Simulation summary

GGA-PBE run on cubic CoH [Fm-3m] finished: compression modulus = 210 GPa
GGA-PBE run on C [Fd-3m] finished: compression modulus = 436 GPa; vs experiment: bulk modulus 443 GPa (diamond, 298 K)
GGA-PBE run on cubic MoRu2Al [Fm-3m], on the lattice of NbRu2Al finished: compression modulus = 210 GPa
MACE-MPA-0 (machine-learned potential) run on antiperovskite La3InC finished: compression modulus = 51 GPa
MACE-MPA-0 (machine-learned potential) run on rhombohedral RuCo2NiSi8 [R3m] finished: compression modulus = 172 GPa
GGA-PBEsol run on tetragonal IrCu2Al3 [P4/mmm] finished: compression modulus = 160 GPa
GGA-PBEsol run on galena (PbS) finished: compression modulus = 60 GPa; vs experiment: bulk modulus 58.6 GPa (galena, 298 K, adiabatic, from single-crystal constants)
PET-OMat-S (machine-learned potential) run on trigonal Au5CuSn6 [P-3m1] finished: compression modulus = 70 GPa
PET-OMAD-S (machine-learned potential) run on tetragonal Sc3InYN5 [I4mm] finished: compression modulus = 183 GPa
MACE-MPA-0 (machine-learned potential) run on cubic Pr3InO [Pm-3m] finished: compression modulus = 80 GPa
GGA-PBEsol run on monoclinic LiCu7O4 [C2/m] finished: compression modulus = 110 GPa
SevenNet-0 (machine-learned potential) run on LiBiTe2 [R-3m] finished: compression modulus = 32 GPa
PET-OMAD-S (machine-learned potential) run on monoclinic Ga2AlPAs2 [Cm] finished: compression modulus = 70 GPa
rev-vdW-DF2 run on B2 RuAl [Pm-3m] finished: compression modulus = 205 GPa; vs experiment: bulk modulus 208 GPa
PET-OMat-S (machine-learned potential) run on PbSi7C8 [P3m1] finished: compression modulus = 182 GPa
GGA-PBEsol run on Rh [Fm-3m] finished: compression modulus = 286 GPa; vs experiment: bulk modulus 282 GPa (fcc)